crystal & symmetry & functional & perceptual lightness L* & redness (a*) & yellowness (b*) & metric chroma C*ab \\
\hline
Nb6AlSn & Pm-3 & DFT-r2SCAN & 80 & 2 & 1 & 2 \\